hexagonal BaAgSi (P63/mmc), same cell size and shape as BaCuSi by HSE06 => calculated band-gap energy 0.00 eV
trigonal In3BN3P (P3m1) by B3PW91 => calculated band-gap energy 0.36 eV
trigonal In2GaAlAs4 (P3m1) by r2SCAN => calculated band-gap energy 0.37 eV
tetragonal AgNi4Zn5 (P4/mmm) by TM => calculated band-gap energy 0.00 eV
orthorhombic hafnium oxide (Pmn21), +1.12% shear, axes [100] and [010] by HISS+SOC => calculated band-gap energy 6.28 eV; vs measured: unstrained HfO2 (amorphous): band gap = 5.7 eV (electron energy loss spectroscopy)
trigonal Hf3ZrO2S2 (P3m1) by HSE06 => calculated band-gap energy 0.00 eV
monoclinic GaAl3N3P (Cm), (010)-plane biaxial strain: -3% by HSE06 => calculated band-gap energy 1.40 eV
A-type yttrium oxide, ε = +2.25% along [1-100], all other strain components zero by M06-SX => calculated band-gap energy 6.01 eV; vs measured: unstrained Y2O3 (Ia-3): band gap = 5.6 eV (approximate value)
orthorhombic InGa4As5 (Imm2) by PBEsol (remark: doubtful: the gap is so narrow that the bands may be crossed or inverted) => calculated band-gap energy 0.13 eV; vs measured: Ga0.8In0.2As (alloy, F-43m): band gap = 1.13 eV (film, 300 K, direct; epitaxial single crystal on (100) GaAs, n = 1e17-1e18 cm-3, electroreflectance)
triclinic NaCuHgGeSSe3 (P1), same cell size and shape as NaCuHgSnSSe3 by LDA => calculated band-gap energy 0.00 eV
NbW2Pd3 (P4/mmm) by vdW-DF3-opt2 => calculated band-gap energy 0.00 eV
monoclinic Al4N3P (Pm), under biaxial strain of +3% in the (001) plane, other dimensions fixed by vdW-DF-cx => calculated band-gap energy 0.53 eV
rhombohedral TiAl5 (R-3c) by HSE06 => calculated band-gap energy 0.00 eV
orthorhombic Au3Zn (Cmmm) by LDA => calculated band-gap energy 0.00 eV
tetragonal InZrPd2 (P4/mmm) by PBEsol => calculated band-gap energy 0.00 eV; vs measured: InZrPd2 (Heusler, Fm-3m): band gap = 0 eV (a metal, no gap)
monoclinic Bi2Se2IBr (Pm) by DD-PBE0 => calculated band-gap energy 1.90 eV